formula	symmetry	case	functional	remark	result
(0001)-oriented trigonal Te surface	-	14.0 Å slab	PBEsol	-	distance between the top and bottom atomic planes of the slab 11.29 Å
Na2PtH6	Fm-3m	(110) surface, 10.2 Å film	r²SCAN	-	distance between the top and bottom atomic planes of the slab 9.947 Å; smallest interatomic separation 1.626 Å
(10-10)-oriented trigonal NaLi<sub>2</sub>H<sub>3</sub> surface	P-3m1	10.5 Å slab	PBEsol	-	distance between the top and bottom atomic planes of the slab 9.702 Å; smallest interatomic separation 1.778 Å
(110)-oriented cubic NaLiSiH<sub>6</sub> surface	F-43m	7.5 Å slab	r²SCAN	-	distance between the top and bottom atomic planes of the slab 7.205 Å; smallest interatomic separation 1.533 Å
LiHg3	P63/mmc	(0001) surface, 9.6 Å film	r²SCAN	-	distance between the top and bottom atomic planes of the slab 7.451 Å
(110)-oriented orthorhombic Ca<sub>3</sub>SnH<sub>2</sub> surface	Cmcm	20.7 Å slab	PBEsol	-	distance between the top and bottom atomic planes of the slab 19.50 Å; smallest interatomic separation 2.164 Å
(110)-oriented tetragonal Na<sub>4</sub>H<sub>3</sub>F surface	P4/mmm	4.7 Å slab	PBEsol	-	distance between the top and bottom atomic planes of the slab 2.446 Å; smallest interatomic separation 2.302 Å
(100)-oriented cotunnite-type CaH<sub>2</sub> surface	-	14.8 Å slab	PBE	-	distance between the top and bottom atomic planes of the slab 13.86 Å; smallest interatomic separation 2.175 Å
NiH	Fm-3m	(110) surface, 15.8 Å film	PBE	-	distance between the top and bottom atomic planes of the slab 14.35 Å; smallest interatomic separation 1.723 Å
(111)-oriented cubic Sr<sub>2</sub>FeH<sub>6</sub> surface	Fm-3m	4.3 Å slab	PBE	doubtful	distance between the top and bottom atomic planes of the slab 1.983 Å; smallest interatomic separation 1.632 Å
(100)-oriented α-MgH<sub>2</sub> surface	-	13.5 Å slab	PBE	-	distance between the top and bottom atomic planes of the slab 13.30 Å; smallest interatomic separation 1.881 Å
(010)-oriented γ-AlH<sub>3</sub> surface	-	7.3 Å slab	PBEsol	doubtful: the cells may differ in a second way, such as a distortion that only some of them made, so their differences needn't come from the stated change	distance between the top and bottom atomic planes of the slab 7.190 Å
(11-20)-oriented rhombohedral LiAgH<sub>3</sub> surface	R3c	5.0 Å slab	PBE	-	distance between the top and bottom atomic planes of the slab 4.255 Å; smallest interatomic separation 1.686 Å
(010)-oriented alpha-HAlO<sub>2</sub> surface	-	4.3 Å slab	PBEsol	-	distance between the top and bottom atomic planes of the slab 5.013 Å; smallest interatomic separation 0.985 Å
quartz (SiO<sub>2</sub>)	P3<sub>2</sub>21	(0001) surface, 14.7 Å slab	PBE	-	distance between the top and bottom atomic planes of the slab 14.00 Å; smallest interatomic separation 1.533 Å
(101)-oriented tetragonal SrBaH<sub>4</sub> surface	P4/mmm	3.5 Å slab	PBE	-	distance between the top and bottom atomic planes of the slab 1.789 Å; smallest interatomic separation 2.527 Å
(11-20)-oriented rhombohedral K<sub>2</sub>HCl surface	R-3m	4.3 Å slab	PBE	-	distance between the top and bottom atomic planes of the slab 2.492 Å; smallest interatomic separation 2.554 Å
(010)-oriented orthorhombic LiAg<sub>3</sub>Pd<sub>2</sub>H<sub>4</sub> surface	Amm2	4.6 Å slab	PBE	-	distance between the top and bottom atomic planes of the slab 2.979 Å; smallest interatomic separation 1.697 Å
(100)-oriented tetragonal CaNiGeH surface	P4/nmm	5.9 Å slab	PBEsol	-	distance between the top and bottom atomic planes of the slab 4.166 Å; smallest interatomic separation 2.220 Å
NaH	Fm-3m	(001) surface, 7.2 Å film	PBEsol	-	distance between the top and bottom atomic planes of the slab 4.806 Å; smallest interatomic separation 2.385 Å
rock-salt RbH	Fm-3m	(110) surface, 16.8 Å film	PBEsol	-	distance between the top and bottom atomic planes of the slab 14.49 Å; smallest interatomic separation 2.824 Å
(110)-oriented tetragonal LiCuH<sub>2</sub> surface	I-42d	9.0 Å slab	PBE	-	distance between the top and bottom atomic planes of the slab 8.018 Å; smallest interatomic separation 1.599 Å
(100)-oriented tetragonal In<sub>3</sub>P<sub>2</sub>As surface	I-4m2	4.3 Å slab	PBE	doubtful	distance between the top and bottom atomic planes of the slab 3.437 Å
(100)-oriented tetragonal SrHBr surface	P4/nmm	10.5 Å slab	r²SCAN	-	distance between the top and bottom atomic planes of the slab 8.724 Å; smallest interatomic separation 2.398 Å
(010)-oriented diaspore-type ScHO<sub>2</sub> surface	-	6.5 Å slab	PBE	-	distance between the top and bottom atomic planes of the slab 5.231 Å; smallest interatomic separation 0.995 Å
(100)-oriented tetragonal Ca<sub>3</sub>H<sub>2</sub>I<sub>4</sub> surface	I4/mmm	8.9 Å slab	r²SCAN	-	distance between the top and bottom atomic planes of the slab 9.447 Å; smallest interatomic separation 2.152 Å
(100)-oriented tetragonal CsKH<sub>2</sub>F<sub>4</sub> surface	I422	8.9 Å slab	PBEsol	-	distance between the top and bottom atomic planes of the slab 7.032 Å
(100)-oriented alpha-KHF<sub>2</sub> surface	-	14.0 Å slab	r²SCAN	-	distance between the top and bottom atomic planes of the slab 12.71 Å; smallest interatomic separation 1.066 Å
Hf2CH	R-3m	(11-20) surface, 4.9 Å film	PBEsol	-	distance between the top and bottom atomic planes of the slab 3.219 Å; smallest interatomic separation 2.091 Å
(010)-oriented orthorhombic NaLiH<sub>4</sub>N<sub>2</sub> surface	Fdd2	10.5 Å slab	PBEsol	-	distance between the top and bottom atomic planes of the slab 10.67 Å; smallest interatomic separation 1.030 Å
K	Im-3m	(110) surface, 7.4 Å film	PBEsol	-	distance between the top and bottom atomic planes of the slab 3.596 Å
(11-20)-oriented rhombohedral Cs<sub>2</sub>HF surface	R-3m	6.6 Å slab	PBE	-	distance between the top and bottom atomic planes of the slab 4.554 Å; smallest interatomic separation 2.847 Å